Crystal	Case	Theory	Remark	Result
a free-standing (011) film of 8 cation layers cut from polar orthorhombic (Pca21) Hf0.5Zr0.5O2	polar axis c, Hf and Zr in alternate planes, at +1.5% biaxial strain, bare, faces named by its polarization as cut	LDA on r2SCAN+rVV10 geometries	not checked against measurements; the film left that phase as it relaxed, and what it became depends on the search	slab excess energy over the equally strained bulk, divided by the combined area of both faces 1.532 J m-2; ΔE vs. unstrained bulk m-phase (P21/c) 542.3 meV per cation; E_vac(P+ face) − E_vac(P− face) 0.01 eV
slab model of the tetragonal HfO2 (100) surface (P42/nmc, free-standing, 8 cation layers)	reference cell for hkl: 3.6 × 3.6 × 5.2 Å, O → NH substitutions per face: 1 per 37 Å²	HSE06 on r2SCAN+rVV10 geometries	not checked against measurements; the film left that phase as it relaxed, and what it became depends on the search	excess energy normalised to surface area, averaged over both sides, taking the crystal and free NH3 and H2O at 0 K as zero 1.664 J m-2; energy with respect to the bulk monoclinic (P21/c) phase and isolated NH3 and H2O molecules at 0 K 632.0 meV per cation
a free-standing (011) film of 8 cation layers cut from polar orthorhombic (Pca21) ZrO2	polar axis c, with 1 × (O replaced by 2 F) on each face per 38 Å² cell, faces named by its polarization as cut	LDA on r2SCAN+rVV10 geometries	not checked against measurements; the film left that phase as it relaxed, and what it became depends on the search	excess energy normalised to surface area, averaged over both sides, taking the crystal and free HF and H2O at 0 K as zero 0.497 J m-2; energy with respect to the bulk monoclinic (P21/c) phase and isolated HF and H2O molecules at 0 K 186.7 meV per cation; E_vac(P+ face) − E_vac(P− face) -0.10 eV